Within DFT (r2SCAN), an O atom (bonded to 2 Ga and 2 Zn; 3.34 Å from the defect) at an O vacancy with one H 3.8 Å away (charge -1; as H on metal; the missing O was bonded to 3 Ga; the metals nearest to the vacant site are Ga at 1.4 Å, In at 2.1 Å, Zn at 2.4 Å, Ga at 3.3 Å and Ga at 3.4 Å) in amorphous InGaZnO_x (In/Ga/Zn molar ratio 1/3/2) (remark: such values missed their lab check; a learned potential made the glass; metals trap two of the electrons, and in HSE06 such forms are almost never as stable as charge +1) is found to have a quadrupole coupling C_Q of ¹⁷O of 3.34 MHz and a field-gradient asymmetry η of 0.74.

The ligand transfer O* + SiF4 → O-SiF3* + F*, which hands F to a top In atom (originally bonded to 5 O) on (111)-oriented bixbyite In2O3 with a clean surface (lateral cell area of 1.78 nm²) was studied in r²SCAN+rVV10 (remark: not checked against measurements; a higher saddle may lie on the way; the ligand ends on another atom; the saddle covers only a later part of the step; the saddle covers only part of the step), where its reverse barrier equals 0.77 eV.

Within optB88-vdW//rev-vdW-DF2, the elementary step CH2CNCH* → CH2CN* + CH* on CoSi2(110) with mixed Co/Si termination (remark: the same calculation in rev-vdW-DF2 missed its lab check) is found to have an activation barrier from the adsorbed reactant of 1.05 eV.

An ordered monolayer of the thiol C18H38S (R-SH → RS* + ½ H2, R = octadecyl) on clean Ti(0001) (molecular coverage 3.85 nm⁻², 2 per periodic cell) was studied in optB88-vdW on rev-vdW-DF2 geometries (remark: this kind of calculation missed its lab check; r2SCAN+rVV10's magnetism here may be an artefact; such changes were mostly too negative; noisy by about 0.05 eV; without spin, though the layer may be magnetic), where its change in work function on coating equals -1.71 eV.

Within rev-vdW-DF2, the reaction Ru(acac)2(CO)2* → Ru(acac)(CO)2* + acac* on Ru(10-15) (acac: acetylacetonate) (remark: this method missed its lab check; the barrier may be far too high, as the path may not begin at the reactant's lowest pose; DFT didn't follow the whole path) is found to have an activation barrier from the adsorbed reactant of 0.28 eV.

a single Rh adatom at an A step (with a square microfacet) of Zn(0001) was studied in r²SCAN+rVV10 (remark: this method missed its lab check on metal adatoms; one such structure, met by chance), where its adsorption energy from the free atom, once it has entered or rearranged the surface equals -5.907 eV.

The Mg_W defect in cubic WN [Pm-3m] was studied in PBEsol on r²SCAN geometries (remark: not checked against measurements), where its solution energy (against bulk Mg and bulk W) equals 1.41 eV.

The Li_Al defect in cubic Al4Sb3As [P-43m] (ordered alloy) was studied in hybrid DFT (HSE06), where its zero phonon line (electron capture at charge -1) equals 0.94 eV, its relaxation energy (electron capture at charge -1) equals 0.19 eV, its mean phonon energy (electron capture at charge -1) equals 32 meV, its lower bound on the Huang Rhys factor (electron capture at charge -1) equals 5.9, its classical barrier to nonradiative capture (electron capture at charge -1) equals 0.74 eV and its emission peak if radiative (electron capture at charge -1) equals 0.75 eV.

Within DFT (PBEsol), polar o-Hf0.5Zr0.5O2 co-doped on the cation sublattice with Y (6.25%) and P (6.25%) (cell and ions relaxed to zero stress, single Hf14Zr14Y2P2O64 SQS cell) (remark: not checked against measurements) is found to have a Hill bulk modulus of 179 GPa and a Hill shear modulus of 82 GPa.

Within hybrid DFT (HSE06), Ti on C's site in Si2CN4 [Aea2] (with the pure elements as reservoirs) (remark: a hybrid suits this metal reservoir poorly; not checked against measurements) is found to have a formation energy with Fermi level at valence band top (charge -3) of 13.58 eV and a formation energy with Fermi level at valence band top (charge -4) of 19.28 eV.

Within HSE06-D3(BJ)//r²SCAN+rVV10, the etch step (*N)(*O)2Si(OH) + H2O(g) → (*O)2Si(OH)2 + *NH (H2O breaking the Si-N back bond) on non-crystalline Si2N2O with functional groups at areal densities of 1.7 nm⁻² (NH2), 3.4 nm⁻² (OH) and 3.4 nm⁻² (NH) (initial d(Si-O) = 1.62, 1.63, 1.63 Å and d(Si-N) = 1.71 Å at the reacting Si, 1.71 Å bond broken, cell area 1.18 nm²) (remark: not checked against measurements; one patch of a glass that a learned potential made; one site of one small amorphous model; the surface is metastable, as it has a lower form) is found to have an adsorption energy before reaction (negative if bound) of -0.95 eV and a reaction energy (from the separated reactants to the product, at the best site found) of -0.36 eV.

The band of the O-H stretch of hydrogen-bonded OH bonded to two Al (the higher in wavenumber of 2 such; one mode per cell) at the reacting site before the step O-SiMe3* + TiCl4 → O-TiCl3* + SiMe3Cl (earlier: SiMe3(NMe2) binds at O-H and loses NMe2 as HNMe2) on hydroxylated α-Al2O3(0001) surface with 15.3 bridging OH groups per nm² (lateral cell size 1.4 nm²) was studied in r²SCAN+rVV10 (remark: such values missed their lab check in r2SCAN+rVV10; rough for a hydrogen-bonded group), where its anharmonic wavenumber (Morse estimate) equals 3665 cm-1.